Calculated properties

* B–N bond cleavage in adsorbed BN, leaving B* and N*, on Al3Ti(110) with Al termination: optB88-vdW//rev-vdW-DF2 (remark: not checked against measurements; the surface itself rearranges) energy change of the surface reaction, each species adsorbed on its own 0.66 eV
* bare Co(0001), reaction Ru(EtCp)2 → C14H17Ru* + H* (by C-H scission; Ru(EtCp)2 = bis(ethylcyclopentadienyl)ruthenium) at a full inhibitor layer of butanethiol (bound by BuSH → C4H9S* + ½ H2; 6.1 per nm²), less one molecule per cell,, 1.47 nm² cell, gas at 10 Pa: transition-state theory on optB88-vdW//r²SCAN+rVV10 (remark: not checked against measurements; an unconfirmed saddle; with estimated vibrations) Arrhenius activation energy of the reaction from the adsorbed state at 250 °C 1.42 eV, log10 of the surface reaction rate constant relative to the adsorbed state, k in s⁻¹, T = 250 °C -0.6, log10 k_r (reverse reaction, k_r in s⁻¹) at 250 °C 9.6, log10 of the reactive sticking coefficient at 250 °C -12.7